Calculated properties

Calculations on HfZrPd2Ag2In2 (P-4m2) with r2SCAN meta-GGA yield a mean Bader basin volume (Hf) of 14.3 Å³, a mean Bader basin volume (Zr) of 14.6 Å³, a mean Bader basin volume (Pd) of 21.0 Å³, a mean Bader basin volume (Ag) of 19.4 Å³ and a mean Bader basin volume (In) of 18.5 Å³.

Calculations on Zr3NiSi2 (Pnma) with r2SCAN meta-GGA yield a mean Bader basin volume (Zr) of 15.5 Å³, a mean Bader basin volume (Ni) of 16.1 Å³ and a mean Bader basin volume (Si) of 22.0 Å³.

With r2SCAN meta-GGA, we obtain for Zr4CP2N (P-3m1, #164) a mean Bader basin volume (Zr) of 12.7 Å³, a mean Bader basin volume (C) of 15.5 Å³, a mean Bader basin volume (P) of 22.2 Å³ and a mean Bader basin volume (N) of 13.6 Å³.

Calculations on Sr2Cu3As4 (P-4m2, #115) with r2SCAN meta-GGA yield a mean Bader basin volume (Sr) of 18.1 Å³, a mean Bader basin volume (Cu) of 14.8 Å³ and a mean Bader basin volume (As) of 25.3 Å³.